Simulation summary

formula; functional; shortest Au-Au distance [Å]
Σ5 (001) twist grain boundary in fcc Au; r2SCAN; 2.69